DFT results

Within r2SCAN+rVV10, Lu/Ta co-substituted Pca2₁ HfO2 (Lu on 12.5% of cation sites, Ta on 12.5% of cation sites) (stress-free, one quasi-random Hf24Lu4Ta4O64 cell) (remark: not checked against measurements) is found to have a tr(ε_∞)/3 of 4.80.